Task: estimate the PET-MAD-S 1.6 (machine-learned potential) result for CdSn3Se4 (P4/mmm, tetragonal) (remark: without LO-TO splitting).
Answer: highest optical phonon frequency at Γ 148 1/cm

Q: What does r2SCAN meta-GGA give for CaMgSi2P4 (I-4, tetragonal) (remark: doubtful: it includes the strain energy of another functional's geometry)?
A: The ΔE_f is -0.60 eV per atom.

Task: estimate the PET-OMat-S (machine-learned potential) result for HfBi2Sb (Cmc21, orthorhombic).
Answer: K_0 69 GPa

Task: estimate the DFT-LDA result for a (010)-oriented surface of Nb2IrPdSi2 (Pmc21, orthorhombic) (film thickness 7.3 Å) (remark: doubtful: it includes the strain energy of another functional's geometry).
Answer: E_surf 3.16 J m⁻²

Task: estimate the PBEsol+U result for NbZn7Se8 (P-4m2, tetragonal) (far configuration) (remark: doubtful).
Answer: total spin magnetic moment of the cell 5.905 Bohr magnetons and maximum site-projected spin moment 1.934 Bohr magnetons

Q: What does HSE06 hybrid DFT give for an As_Sb center (site 1 of 3) in In2Al2PSb3 (P1, triclinic) (1 in every 12 substituted)?
A: The calculated largest gap near E_F is 0.796 eV and the calculated E_LUMO − E_HOMO is 0.796 eV.

Task: estimate the HISS result for Ca2Mg2Cu (R-3m, rhombohedral).
Answer: calculated electronic band gap 0.00 eV

Q: What does HSE03 give for a (10-10)-oriented surface of ZrRh3Zn2 (P-3m1, trigonal) (film thickness 3.8 Å)?
A: The E_vac − E_F is 4.02 eV.

Q: What does r²SCAN+SOC give for a neutral V_Mg center (site 1 of 3) in Mg5Pt6Al (Immm, orthorhombic) (calculated in a cell of 24 atoms)?
A: The N(E) within ~0.4 eV of E_F is 0.226 states/eV per atom.

Q: What does DFT-LDA give for a (010)-oriented surface of BiAs3Se6 (P21/m, monoclinic) (film thickness 3.8 Å)?
A: The electron affinity is 4.25 eV.

Q: What does DFT (PBEsol) give for Zr2TiCo6P6 (Fmmm) (remark: doubtful: it relaxed to a cell whose proportions differ from the given one's by over 8%)?
A: The net spin moment is 0.19 μB per atom.

Task: estimate the DFT (PBEsol) result for a neutral Pd_Au center (site 2 of 5) in VPd3Au12 (P4/mmm, tetragonal) (calculated in a cell of 32 atoms) (remark: doubtful: the average over energy may be far from the value at the Fermi level itself, and can even change the other way).
Answer: N(E) within ~0.4 eV of E_F 0.566 states/eV per atom